Calculated properties

Formula; Symmetry; Case; Theory; Remark; Result; measured
Ti4CoAg3; P4/mmm, no. 123; -; DFT (PBEsol); doubtful: it relaxed to a cell whose proportions differ from the given one's by over 8%; magnetization M 0.10 Bohr magnetons per atom; -
FeNi2; P-62m, no. 189; V_Fe (q = 0) (site 2 of 2), 27 atoms per supercell; r2SCAN meta-GGA; -; "density of states within about 0.4 eV of the Fermi energy 0.782 states/eV per atom; spin polarization ratio near the Fermi energy -65.44 %; total magnetization of the cell 35.96 μB; maximum spin magnetic moment on a single atom 3.239 μB"; -
KSbP2O8; R-3, no. 148; As_O (4-fold site), sublattice concentration 1/32; AM05; -; "total magnetization of the cell 1.001 μB; maximum spin magnetic moment on a single atom 0.380 μB"; -
SrCoO6At; P312; -; DFT (PBEsol); -; cell volume per atom 13.9 Å³ per atom; -
Mg3YSc3(0001) surface; P63/m, no. 176; film thickness 7.8 Å; r2SCAN meta-GGA; -; work function 3.67 eV; -
KAgInCl6; C2; (100) surface, 3.5 Å film; r2SCAN+SOC; -; work function 6.36 eV; -
ZrAu6Ag; C2/m, no. 12; V_Au (q = 0) (next to 1 Ag, 8 Au and 3 Zr), 32 atoms per supercell; HISS; -; density of states within about 0.4 eV of the Fermi energy 0.320 states/eV per atom; -
L11 PtCu; R-3m, no. 166; In_Pt, sublattice concentration 1/16; DFT (PBEsol); -; density of states within about 0.4 eV of the Fermi energy 0.504 states/eV per atom; -
Ba2SrO3; Fddd, no. 70; N_O (site 1 of 2), sublattice concentration 1/12; MACE-MPA-0 (machine-learned potential); -; substitution energy 5.09 eV; -
InGaP2; R3m, no. 160; V_P (q = 0) (site 7 of 8), 48 atoms per supercell; HSE06 hybrid DFT; -; "calculated maximum bandgap in the neighbourhood of the Fermi energy 0.364 eV; calculated ε(lowest unoccupied) − ε(highest occupied) 0.000 eV"; undoped InGaP2 (phase not stated): band gap 1.8 eV
AgCdInS3(010) surface; Cm, no. 8; film thickness 4.1 Å; DFT (PBEsol); -; conduction band minimum below the vacuum level 4.10 eV; -
Nb3Te2; I4/mmm, no. 139; isolated sheet, 1L; vdW-DF3-opt2; doubtful: it includes the strain energy of another functional's geometry; heat of formation -0.27 eV/atom; -
Li2BaSiTe4; I-42m; -; r2SCAN+SOC; -; hole effective mass (harmonic mean over directions) 0.550 m0; -
BeZn2STe2; P63mc, no. 186; -; r2SCAN meta-GGA; -; electron band mass 0.20 m0; -
1T-PtSe2; -; Zr_Pt, sublattice concentration 1/9; rVV10; -; "lattice parameter a 3.787 angstrom; unit cell dimension c 5.515 angstrom; average distance from the dopant site to its 6 nearest neighbors 2.714 angstrom; per-atom volume change ΔV/V_0 4.688 %"; -
MgSnIn4S8; R3m, no. 160; Si_In (4-fold site), sublattice concentration 1/8; r2SCAN meta-GGA; -; density of states within about 0.4 eV of the Fermi energy 0.160 states/eV per atom; -
γ-Ti3O5; C2/c, no. 15; F_O (site 1 of 3), sublattice concentration 1/20; DFT (PBEsol); doubtful: the average over energy may be far from the value at the Fermi level itself, and can even change the other way; density of states within about 0.4 eV of the Fermi energy 0.592 states/eV per atom; -
2H-NbTe2; -; isolated sheet, 2-layer stack; rev-vdW-DF2; -; cleavage energy 0.46 J/m^2; -
Nb3WMo6(010) surface; P21/m, no. 11; film thickness 8.9 Å; HSE12s; doubtful: it includes the strain energy of another functional's geometry; E_surf 3.14 J/m^2; -
Pt5In; -; (010) film, about 8 Å thick ({110} on the underlying cubic axes), with Pd for the outermost Pt; DFT (PBEsol); -; "average nearest-neighbor distance 2.721 angstrom; vertical distance between the top and bottom atoms 6.874 angstrom; first-neighbor distance from a substitutional site to the film's host atoms 2.690 angstrom"; -
In2AlPAs2(100) surface; I-4m2, no. 119; film thickness 4.2 Å; SCAN+rVV10; -; IP 5.46 eV; -
Ca2Ta3NbRu6; I4mm, no. 107; -; HSE12s; -; calculated band gap 0.00 eV; -
Ta4W5; P-3m1, no. 164; -; BLYP; -; calculated band gap 0.00 eV; -
Li4SrAs2; R-3m, no. 166; Bi_As, sublattice concentration 1/14; B3PW91; -; "calculated maximum bandgap in the neighbourhood of the Fermi energy 1.929 eV; calculated ε(lowest unoccupied) − ε(highest occupied) 1.929 eV"; -
In2MnHfTiS6; C2, no. 5; -; HSE06 hybrid DFT; -; calculated band gap 0.65 eV; -
LiNbO3-type ZnTiO3; R3c, no. 161; W_Zn, sublattice concentration 1/8; HSE06 hybrid DFT; -; "calculated maximum bandgap in the neighbourhood of the Fermi energy 2.769 eV; calculated ε(lowest unoccupied) − ε(highest occupied) 1.217 eV; total magnetization of the cell 2 μB; maximum spin magnetic moment on a single atom 1.608 μB"; undoped ZnTiO3 (R-3): band gap 3.1 eV
Ti8C3N4; C2/m, no. 12; -; r2SCAN meta-GGA; -; "lattice parameter a 8.528 angstrom; lattice constant b 8.537 angstrom; unit cell dimension c 6.026 angstrom"; -
CaB2N4H16; C2/m, no. 12; Si_B, sublattice concentration 1/6; BEEF-vdW; -; "calculated maximum bandgap in the neighbourhood of the Fermi energy 4.217 eV; calculated ε(lowest unoccupied) − ε(highest occupied) 1.085 eV"; -
TiTaGe(001) surface; I4/mmm, no. 139; film thickness 7.1 Å; r2SCAN+SOC; -; work function 3.67 eV; -
ZrCoC(10-10) surface; P-62m, no. 189; film thickness 20.6 Å; HSE06 hybrid DFT; -; calculated band gap 0.00 eV; -
RbCuTe3(001) surface; C2/c, no. 15; film thickness 3.8 Å; vdW-DF3-opt2; doubtful: it includes the strain energy of another functional's geometry; E_surf 0.33 J/m^2; -
Rh2Ga2Ge; P-3m1; -; r2SCAN+D3(BJ)-ATM; -; density of states within about 0.2 eV of the Fermi energy 0.451 states/eV per atom; -